Computed values

Sr₄NiRuO₈ in Cmmm, No. 65 by HSE06 -> calculated least direct gap 1.29 eV